Calculated properties

The etch step (*C)2(*CH)CH + NF2(g) → (*C)2(*CH)C• + NHF2(g) (NF2• taking H) on diamond(100)-(2×1):H, one H per dimer carbon atom (cell area 1.01 nm²) was studied in HSE06-D3(BJ)//r2SCAN+rVV10 (remark: its k-points omit Γ, so the gap may be too wide), where its lowest unoccupied level of the slab (after the step, with any gaseous product gone, relative to vacuum) equals -1.46 eV.

Within optB86b-vdW on r2SCAN geometries, an iron-for-niobium substitution in NbAl3 (I4/mmm, No. 139) (remark: not checked against measurements) is found to have a solution energy (against bulk Fe and bulk Nb) of 1.43 eV.

A complex of a missing oxygen atom and a barium-for-hafnium substitution in monoclinic HfO2 (P21/c, No. 14) (oxygen site having 3 hafnium neighbours, mean distance 2.08 Å, excess of spin-up over spin-down worth 1 μB at charge -1 and 0 μB at charge -2) was studied in DFT-HSE06 (remark: such barriers missed their lab check, and real ones can be far lower), where its classical capture barrier from the configuration-coordinate curves (electron capture at charge -1) equals 0.03 eV and its Marcus capture barrier (electron capture at charge -1) equals 0.04 eV.

gaseous ZnMe(GeH3) (name: (germyl)(methyl)zinc) was studied in binary-encounter-Bethe (BEB) theory on G0W0 levels//ωB97X-D3(BJ) (remark: not checked against measurements), where its total electron-impact ionization cross section at 10 eV equals 0.163 Å², its total electron-impact ionization cross section at 12 eV equals 0.668 Å², its total electron-impact ionization cross section at 15 eV equals 2.38 Å², its total electron-impact ionization cross section at 20 eV equals 5.11 Å², its total electron-impact ionization cross section at 30 eV equals 8.66 Å² and its total electron-impact ionization cross section at 50 eV equals 11.1 Å².

the gas-phase protolysis NiCp2 + PH3 → Ni(PH2)Cp + CpH was studied in PW6B95-D3(BJ)//ωB97X-D3(BJ) (remark: the same calculation in ωB97M-V missed its lab check on activation energies), where its activation enthalpy at 298 K (from separated reactants, triplet path) equals 131.8 kJ/mol.

Within DFT-HSE06, Rh on Ga's site in InGaZnO4 (P2/m) (Ga and Zn ordered in rows, charge -1, spin 1/2, about Cs symmetry, nucleus: O with 2 Zn at 1.92 Å, 1 Ga at 1.96 Å and 1 Rh at 2.25 Å, 2.25 Å from the atom with the most spin) is found to have an isotropic ¹⁷O hyperfine coupling a of -71.9 MHz, an axial ¹⁷O hyperfine coupling b (A∥ = a + 2b) of -14.4 MHz, a quadrupole coupling eQVzz/h of ¹⁷O of -0.65 MHz, a field-gradient asymmetry η of 0.29, a net spin on the atom (in its Voronoi cell) of 0.088 electrons and a net s spin on the atom (in its PAW sphere) of 0.009 electrons.

BAs (F-43m, No. 216) (stretched along [210], otherwise unconstrained) was studied in DFT-r2SCAN, where its distance between the B-As neighbours that the load stretches most (at 0% tensile strain) equals 2.072 Å, its distance between the B-As neighbours that the load stretches most (at 1% tensile strain) equals 2.081 Å, its distance between the B-As neighbours that the load stretches most (at 2.5% tensile strain) equals 2.095 Å, its distance between the B-As neighbours that the load stretches most (at 5% tensile strain) equals 2.119 Å, its distance between the B-As neighbours that the load stretches most (at 7.5% tensile strain) equals 2.146 Å and its distance between the B-As neighbours that the load stretches most (at 10% tensile strain) equals 2.173 Å.

a threefold-coordinated Ga atom with one dangling bond and three As neighbours, near the interface between Al2O3 and In0.5Ga0.5As(110) (1.2 Å into the In0.5Ga0.5As from interface 1, the upper (110) face of In0.5Ga0.5As against Al2O3, total charge 0, reaction: Ga-H + H′2 → Ga-H′ + HH′) was studied in r2SCAN + harmonic transition-state theory (remark: one path at one site in one model; only H's modes are counted, with one too many at the saddle; no tunnelling; not checked against measurements), where its kinetic isotope effect on the forward rate, hydrogen over deuterium (at 125 °C) equals 1.1, its kinetic isotope effect on the forward rate, hydrogen over deuterium (at 400 °C) equals 1.2, its kinetic isotope effect on the reverse rate, hydrogen over deuterium (at 125 °C) equals 1.0 and its kinetic isotope effect on the reverse rate, hydrogen over deuterium (at 400 °C) equals 1.2.

One impact of a neutral 25 eV Ar atom on non-crystalline SiO2 with 2.1 O–Si(CH3)3 and 2.1 OH per nm² (along the normal, straight-in line passing 1.65 Å from H (z = +1.5 Å) and 0.92 Å from O (z = −1.2 Å), z from the top, slab at 0 K, when the projectile feels its largest force) was studied in DFT-r2SCAN (remark: not checked against measurements; one trajectory, not a mean; a learned potential made the glass), where its potential energy (relative to the slab at rest and the projectile far away) equals 6.90 eV.

EtSH adsorbed on bare β-Si3N4(10-10) (non-dissociative adsorption, θ = 0.76 nm⁻²) was studied in r2SCAN+rVV10, where its shortest bond from adsorbate S to surface Si equals 2.29 Å and its largest change in S-C bond length on adsorption equals 0.035 Å.

Within DFT-HSE06, S on O's site in rutile SnO2 (P42/mnm) (charge +1, spin 1/2, about C2v symmetry, nucleus: Sn with 5 O at 1.96 to 2.10 Å and 1 S at 2.40 Å, 2.4 Å from the atom with the most spin, mean of 2 alike) (remark: this charge is never the stable one; the isotropic part lacks core polarization) is found to have an isotropic ¹¹⁹Sn hyperfine coupling a of 131 MHz and an axial ¹¹⁹Sn hyperfine coupling b (A∥ = a + 2b) of 5.44 MHz.

interstitial Rh in amorphous SrTiO3 (in the +2 charge state, mean over the most stable site of each cell) was studied in DFT-r2SCAN (remark: a learned potential made the glass), where its Bader charge of Rh equals 0.88 e and its net spin moment equals 1 μB.

Within DFT-HSE06, Se-substituted tetragonal HfO2 (P42/nmc) with Se on 3.12% of the anion sites (Hf32O62Se2 supercell, zero stress) (remark: not checked against measurements; the tetragonal cell is distorted, and is tetragonal only on average) is found to have a shortest edge of the pseudocubic cell of 5.132 Å, a middle edge of the pseudocubic cell of 5.137 Å and a longest edge of the pseudocubic cell of 5.318 Å.

Within DFT-PBEsol, the band of the rock of CH2 bonded to C and Zn (mixed with the rock of CH3 bonded to C; one mode per cell) at the reacting site after the step ZnEt2 → ZnEt* + Et* on Ir(111) (clean) (1.0 nm² surface cell) (remark: not checked against measurements; the product may have lower forms) is found to have an infrared intensity (per cell, field normal to the surface) of 0.2 km/mol.

Within RPBE on r2SCAN geometries, Ni migration by the vacancy mechanism in RhAl (Pm-3m) (on Al's site, paired with a vacancy of Al) (remark: not checked against measurements) is found to have a solute-vacancy binding energy (positive if they attract) of -0.17 eV.

Within PBEsol on HSE06 geometries, an N vacancy (charge +1; 3.9 Å into the GaN from the interface at the Ga face (0001) of GaN; nearest its centre are Ga at 1.9 Å, Ga at 1.9 Å and Ga at 2.0 Å) in a stack of SiO2 on the polar faces of GaN (remark: atoms' shifts narrowly missed their lab check; one small model of the interface) is found to have an initial-state Ga 2p binding-energy shift caused by the defect (mean over 2 atoms 1.9 Å from the defect's centre) of 0.90 eV, an initial-state Ga 2p binding-energy shift caused by the defect (one atom 2.0 Å from the defect's centre) of 0.94 eV, an initial-state Ga 2p binding-energy shift caused by the defect (one atom 2.1 Å from the defect's centre) of 1.00 eV, an initial-state N 1s binding-energy shift caused by the defect (mean over 2 atoms 3.1 Å from the defect's centre, the lower in value of 2 sorts there) of 0.49 eV, an initial-state N 1s binding-energy shift caused by the defect (one atom 3.1 Å from the defect's centre, the higher in value of 2 sorts there) of 0.57 eV and an initial-state N 1s binding-energy shift caused by the defect (mean over 6 atoms 3.2 Å from the defect's centre, the lower in value of 2 sorts there) of 0.47 eV.

N at a vacancy trap site in Ag (Fm-3m, No. 225) (equilibrated vacancies, P_N2 = 1 bar, provided no compound phase forms) was studied in r2SCAN+rVV10 on rescaled r2SCAN geometries (remark: not checked against measurements; a site further from the vacancy may bind it more), where its log10 of the solubility in N atoms per host atom (100 °C) equals -55.5, its log10 of the solubility in N atoms per host atom (400 °C) equals -32.2 and its log10 of the solubility in N atoms per host atom (800 °C) equals -21.3.

Zinc hopping between interstitial positions in ZrC (Fm-3m, No. 225) was studied in DFT-r2SCAN (remark: not checked against measurements), where its migration barrier (in all three dimensions) equals 1.53 eV and its solution energy at the highest saddle (against bulk Zn) equals 7.05 eV.

Within PBEsol ΔSCF on r2SCAN+rVV10 geometries, an O atom (in H2O; bonded to 2 H, and to Al of the surface) of reacted H2O2 (split into H2O (on Al) and O (on Al)) on Al(111) (clean surface) (0.91 nm⁻² coverage) (remark: not checked against measurements; other products may be lower) is found to have a core-level O 1s binding-energy shift (relative to O bonded to H and O in gaseous H2O2, after adding the adsorbate-free surface's work function) of -2.32 eV.

adsorbed Al(CH3)2Cl splitting into adsorbed Al(CH3)Cl and adsorbed CH3 on the Al-terminated (100) facet of RuAl, precovered with 6.5 CH3 nm⁻² (supercell area of 1.07 nm²) was studied in optB88-vdW//rev-vdW-DF2 (remark: the same calculation in rev-vdW-DF2 missed its lab check on clean surfaces' barriers; the saddle has no imaginary mode on a rigid slab; the layer rearranges into a higher form than its reference, and a lower one may exist), where its energy of the transition state relative to the gas-phase reactant equals 0.87 eV.

Within PBEsol on HSE06 geometries, an O vacancy with added NH (charge 0; 1.6 Å into the amorphous InGaZnO4 from the interface; nearest its centre are H at 0.5 Å, N at 0.5 Å and In at 2.3 Å) in a stack of a-SiO2/a-InGaZnO4 stack (remark: atoms' shifts narrowly missed their lab check; one small model of the interface) is found to have an initial-state In 3d binding-energy shift caused by the defect (mean over 2 atoms 2.3 Å from the defect's centre) of -0.10 eV, an initial-state In 3d binding-energy shift caused by the defect (one atom 2.4 Å from the defect's centre) of -0.02 eV, an initial-state O 1s binding-energy shift caused by the defect (one atom 2.8 Å from the defect's centre, the lower in value of 2 sorts there) of -0.22 eV, an initial-state O 1s binding-energy shift caused by the defect (one atom 2.8 Å from the defect's centre, the higher in value of 2 sorts there) of -0.09 eV, an initial-state Zn 2p binding-energy shift caused by the defect (one atom 2.9 Å from the defect's centre) of 0.13 eV and an initial-state O 1s binding-energy shift caused by the defect (one atom 3.0 Å from the defect's centre, the lower in value of 2 sorts there) of -0.12 eV.

Sn on Mg's site in MgO (Fm-3m) (net spin 1 μB at charge +1 and 0 μB at charge 0) was studied in DD-r2SCAN (remark: one charge is never the lowest (negative U)), where its transition level above valence band (+1/0) equals 5.61 eV and its transition level below conduction band (+1/0) equals 3.01 eV.

Within RPBE at r2SCAN's lattice, As on Si's site next to S on Si's site in diamond cubic Si (Fd-3m) (charge 0, Cs but nearly C3v symmetry, atom: the defect's S, with 3 Si as neighbours) is found to have a single-atom (Einstein) wavenumber (stiffest axis, with all other atoms held, 64-site cell, one k-point) of 290 cm-1.

AlP (F-43m, No. 216) (under (111)[-1-12] shear, all other stress components relaxed) was studied in HSE06 on r2SCAN geometries (remark: the same calculation in r2SCAN missed its lab check; in r2SCAN an instability sets in before the peak), where its ideal shear strength (estimated at r2SCAN's peak strain) equals 16.3 GPa.